Simulation summary

| compound | space group | method | result |
|---|---|---|---|
| Al4NAs3 | Amm2 | DFT (LDA) | average DOS within approximately ±0.2 eV of the Fermi level 0.131 states/eV per atom |
| Y6Ge3SeS2 | C2/m, #12 | DFT (r2SCAN) | avg. distance from Se to its 6 NNs 2.950 Å; avg. distance from S to its 6 NNs 2.906 Å |